Simulation summary

With DFT-r2SCAN, we obtain for K2RuTe3O12 (R-3m, no. 166) a m* of holes parallel to the (001) plane of 6.1 m_0 and a c-axis hole mass mh,c of 21 m_0.